Simulation summary

fluorinated (1̄11) face of monoclinic-phase HfO₂ carrying 18.3 fluorine atoms per square nanometer, Hf atom (in HfI3; bonded to 3 I, and to 3 F of the surface) of reacted HfI4 (split into HfI3 (on F) and I (on Hf)), θ = 0.76 nm⁻² | r2SCAN ΔSCF on r2SCAN+rVV10 geometries (remark: its lab check passed, but had no case like this; the surface is metastable, as it has a lower form; its calibration, in a metal, may not carry over; other products may be lower; less sure for a transition metal in a compound) | Hf 4f7/2 binding energy (referenced to the vacuum level of the adsorbate-free surface, calibrated to one measured line): 23.07 eV